First-principles data

Crystal; Symmetry; Case; Functional; Result
CuInGeSe4; I-4; -1% biaxial strain in the (001) plane; SevenNet-0+D3(BJ) (machine-learned potential); "energy relative to the unstrained cell 0.484 meV/atom; mean in-plane stress, positive in tension -0.301 GPa"
wurtzite SiGe; P63mc; -3.6% uniaxial strain along [0001]; PBEsol; "energy relative to the unstrained cell 16.86 meV/atom; uniaxial stress, positive in tension -7.048 GPa"
Ge2NiPd; Pmn21; uniaxial strain ∥ [001]: +4.5%, transverse dimensions constant; MACE-MPA-0 (machine-learned potential); "energy relative to the unstrained cell 13.47 meV/atom; uniaxial stress, positive in tension 5.988 GPa"
Pt4S3Se3Te2; Pm; ε_[100] = +1.5%, uniaxial; PBE+D3(BJ); "energy relative to the unstrained cell 0.570 meV/atom; uniaxial stress, positive in tension 0.634 GPa"
SeTeZn2; R3m; +0.5% (0001) biaxial strain; PET-OMat-S (machine-learned potential); "energy relative to the unstrained cell 0.438 meV/atom; mean in-plane stress, positive in tension 0.507 GPa"
Ni7PdSi8; Pm; -0.5% (010) biaxial strain; MACE-MPA-0 (machine-learned potential); "energy relative to the unstrained cell 0.247 meV/atom; mean in-plane stress, positive in tension -0.621 GPa"
BaCaNb2O6; P4/mmm; -2% biaxial strain in the (001) plane; PET-OMat-S (machine-learned potential); "energy relative to the unstrained cell 13.25 meV/atom; mean in-plane stress, positive in tension -7.947 GPa"
Cl6W; Im-3m; +0.5% (001) biaxial strain; rev-vdW-DF2; "energy relative to the unstrained cell -0.027 meV/atom; mean in-plane stress, positive in tension 0.105 GPa"
Ge9Si; R3m; ε_[11-20] = +2%, uniaxial; Tersoff (force field); "energy relative to the unstrained cell 3.913 meV/atom; uniaxial stress, positive in tension 2.801 GPa"
HgI4Zn; P-4m2; ε_[100] = -2.4%, uniaxial; LDA; "energy relative to the unstrained cell 2.285 meV/atom; uniaxial stress, positive in tension -0.876 GPa"
B3NP2; Imm2; under biaxial strain of +3% in the (100) plane, other dimensions fixed; PET-OMAD-S (machine-learned potential); "energy relative to the unstrained cell 28.56 meV/atom; mean in-plane stress, positive in tension 15.13 GPa"
wurtzite AsB; -; +1.2% (0001) biaxial strain; GFN1-xTB (tight binding); "energy relative to the unstrained cell 4.715 meV/atom; mean in-plane stress, positive in tension 4.689 GPa"
Al2GaInSb4; P-4m2; ε_[110] = +2%, uniaxial; PET-OMAD-S+D3(BJ) (machine-learned potential); "energy relative to the unstrained cell 1.641 meV/atom; uniaxial stress, positive in tension 0.920 GPa"
BiSb3Te6; R3m; uniaxial strain ∥ [1-100]: +1%, transverse dimensions constant; SevenNet-l3i5+D3(BJ) (machine-learned potential); "energy relative to the unstrained cell 0.629 meV/atom; uniaxial stress, positive in tension 0.619 GPa"
Ga4Ti5; P63/mcm; uniaxial strain ∥ [0001]: +3%, transverse dimensions constant; MACE-MPA-0 (machine-learned potential); "energy relative to the unstrained cell 9.105 meV/atom; uniaxial stress, positive in tension 5.842 GPa"
Ge3N8Si3; Pm; under biaxial strain of +2% in the (010) plane, other dimensions fixed; PET-OMat-S (machine-learned potential); "energy relative to the unstrained cell 13.65 meV/atom; mean in-plane stress, positive in tension 9.080 GPa"